Within GGA-PBEsol, LiAgVF6 (P312) is found to have a largest single-site spin moment (m<sub>max</sub>) of 1.031 μB. Within MACE-MPA-0 (machine-learned potential), Nb7Pb (I4/mmm) is found to have a formation energy from the elements of 0.07 eV/atom. rhombohedral NaNCO (R3m, #160) was studied in TASK, where its conduction-band effective mass equals 0.67 mₑ. Sr4PBiS (I4mm) (at 2 GPa) was studied in GGA-PBEsol, where its V/N equals 32.5 Å3/atom.